Computed values

Sc2CoGa (space group Fm-3m)
functional: MACE-MPA-0 (machine-learned potential)
remark: not the ground state
V/N: 17 Å³ per atom

Cd5S3Se2 (space group Immm, no. 71)
functional: PET-MAD-S 1.6 (machine-learned potential)
V/N: 21 Å³ per atom

Ni3AuSn6 (space group C2/m)
functional: r²SCAN
V/N: 20 Å³ per atom

AlIn6Mg5 (space group Immm, no. 71)
functional: PET-OMAD-S (machine-learned potential)
V/N: 22 Å³ per atom